Calculated properties

SiSn (I-4m2) | DFT (LDA) | density of states within about 0.4 eV of the Fermi level: 0.098 states/eV per atom
Co6Ir5NiW4 (#1), close pair | r2SCAN+rVV10 | density of states within about 0.4 eV of the Fermi level: 0.569 states/eV per atom | spin polarisation near the Fermi level: 6.54 % | net spin moment of the cell: 12.58 μB | largest spin moment on one atom: 1.462 μB
Hf4Se7Te (#156), neutral Hf vacancy defect (VHf) (site 4 of 4), 36-atom cell | DFT (r2SCAN) | density of states within about 0.4 eV of the Fermi level: 0.294 states/eV per atom
1T-SiTe2 (#164), Au on the Si site (AuSi), 5.56% Au | rev-vdW-DF2 | density of states within about 0.4 eV of the Fermi level: 0.484 states/eV per atom
Co3MnLa2As4 (#115), Ge on the As site (GeAs) (site 2 of 3), 1 in 16 | DFT (PBEsol) (remark: not the ground state) | density of states within about 0.4 eV of the Fermi level: 0.699 states/eV per atom | spin polarisation near the Fermi level: 0.97 % | net spin moment of the cell: 11.21 μB | largest spin moment on one atom: 2.904 μB
ScY2MgC (#123), neutral C vacancy defect (VC), 30-atom cell | r2SCAN+D3(BJ) | density of states within about 0.4 eV of the Fermi level: 0.797 states/eV per atom
TlTe (#15), In on the Tl site (InTl), 1 in 16 | vdW-DF2 (remark: doubtful) | density of states within about 0.4 eV of the Fermi level: 0.271 states/eV per atom
Ga3InAs3Sb (#160), Sn on the Ga site (SnGa) (site 1 of 3), 1 in 12 | DFT (r2SCAN) | density of states within about 0.4 eV of the Fermi level: 0.144 states/eV per atom